bimolecular gas-phase abstraction step OH + Ga(CH3)3 → H2O + Ga(CH2)(CH3)2 | PW6B95-D3(BJ)//ωB97X-D3(BJ) (remark: the same calculation in ωB97M-V missed its lab check on activation energies) | activation enthalpy at 298 K relative to the separated reactants on the doublet surface -51.8 kJ mol⁻¹
In-Ga-Zn oxide (amorphous, 1:3:6 metal atomic ratio), Zn atom (neighbours O at 1.89, 1.90 and 1.98 Å; nearest metal Ga at 2.71 Å; 2.4 Å from the defect) at an O vacancy (charge +2; the missing O was bonded to 1 Ga and 3 Zn; nearest metals Zn at 1.9 Å, Zn at 2.4 Å, Ga at 2.8 Å, Zn at 3.0 Å and Zn at 3.1 Å) | HSE06 ΔSCF on r2SCAN geometries (remark: not checked against measurements; a learned potential made the glass; without the cell's charged background, about 0.2 eV higher per unit of positive charge) | XPS chemical shift ΔE_b of the Zn 2p level relative to its mean in the defect-free film 0.56 eV
splitting of Si(OH)3–CH3 (a cluster mimicking low-k organosilica) at the Si–C bond by F⁻ in water, 3 added explicit waters, c(etchant) = 1 mol/L, along the associative path | ωB97M-V/SMD//B3LYP-D4 (remark: this method missed its lab check) | ΔG‡ component at 25 °C from the electronic energy in vacuum 24.8 kJ mol⁻¹ | continuum solvation contribution to ΔG‡ at 25 °C 74.8 kJ mol⁻¹ | ZPE contribution to ΔG‡ at 25 °C 1.4 kJ mol⁻¹ | thermal enthalpy contribution to the Gibbs free energy of activation at 25 °C -3.6 kJ mol⁻¹ | −TΔ‡S (25 °C) 60.8 kJ mol⁻¹
amorphous Al2O3 with 7.2 OH/nm², reaction MoCl5 → MoCl4* + Cl* at a full inhibitor layer of butylphosphonic acid (bound by BuPO3H2 + OH* → PC4H10O3* + H2O; 5.4 per nm²), less one molecule per cell,, 1.11 nm² supercell, gas pressure 10 Pa | transition-state theory on rev-vdW-DF2//r2SCAN+rVV10 (remark: not checked against measurements; an unconfirmed saddle; one patch of a glass that a learned potential made; the reference layer relaxed to a lower form; the slab has a lower form; with estimated vibrations) | log10 of the rate constant from the adsorbed state in s⁻¹ at 400 °C -2.9
bare Ru(0001), HfCl4 adsorbed on a full inhibitor layer of CF3COOH (bound by CF3COOH → C2O2F3* + ½ H2; 6.3 per nm²), less one molecule per cell,, 1.57 nm² cell | optB88-vdW//r2SCAN+rVV10 (remark: not checked against measurements) | molecular adsorption energy, E(surface + molecule) − E(surface) − E(molecule) -0.43 eV
zinc-blende ZnS(110), with one H2S for each top Zn, a third of them split into SH and H, etch step *Zn + *SH + HBr(g) → *Zn-Br + H2S(g) (HBr turning SH into H2S), 1.22 nm² surface cell | ωB97M-V//r2SCAN+rVV10 (remark: not checked against measurements; includes a rearrangement after desorption; the product is barely a minimum; the reference surface relaxed to a lower form) | ΔE_des of the gaseous product -0.53 eV
IGZO [#10], In vacancy neighboring a Sn atom occupying an In lattice site (VIn–SnIn), Ga and Zn ordered in rows, charge -1, spin 1/2, on the In site with 6 O at a mean 2.19 Å and the In site with 6 O at a mean 2.19 Å, about C1 symmetry, nucleus: Ga with 5 O at 1.87 to 2.16 Å, 4.8 Å from the atom with the most spin | HSE06 hybrid DFT | ⁶⁹Ga quadrupole coupling constant 8.41 MHz | η_Q 0.68 | Voronoi spin population of the atom 0.000 electrons
Al at the Σ3 (112)[1-10] symmetric tilt grain boundary in fcc Ir, substituting for Ir 0.5 Å from the boundary plane, one solute atom per 0.72 nm² | r2SCAN meta-GGA (remark: this method missed its lab check) | E_seg relative to a substitutional site in bulk Ir (negative if bound) 0.02 eV